With BEEF-vdW on rescaled rev-vdW-DF2 geometries, we obtain for one Sc atom filling a single Co vacancy 0.1 Å beneath the Co/Si-terminated (100) facet of CoSi (Sc moves off-site on relaxation) (remark: the same calculation in rev-vdW-DF2 missed its lab check on pure metals; the clean slab may be magnetic) a substitution energy of Sc for Co relative to solid Sc and ferromagnetic bulk Co of -0.34 eV.
With r2SCAN+rVV10, we obtain for the band of the wag of NH2 bonded to Hf and Si (the 3rd highest in wavenumber of 4 such; one mode per cell) at the reacting site after the step N-H* + HfI4 → N-HfI3* + HI on β-Si₃N₄(0001) with 6.0 NH₂/nm² and 6.0 NH/nm² (supercell cross-section 1.5 nm²) (remark: not checked against measurements; the product may have lower forms) an out-of-plane IR intensity per cell of 52 km/mol.
Calculations on In on N's site in HfN (space group Fm-3m) with RPBE on r2SCAN geometries (remark: not checked against measurements) yield an E_sol(In) vs. bulk In and N₂ of 10.24 eV.
Calculations on a recoiling Sb atom in Sb2Te3 (tetradymite structure, bonded to 6 Te, 140-atom cell at 0 K, at r2SCAN+rVV10's lattice, kicked about 3° off the line of one of its bonds, towards that neighbour, 3° from pointing at a bonded neighbour, 54° from the c axis, on a line that passes 0.1 Å from the Te atom 3.0 Å ahead, one trajectory after a recoil of 14.3 eV) with r2SCAN (remark: not checked against measurements) yield a highest potential energy of any trajectory frame, referenced to the ideal crystal of 10.26 eV.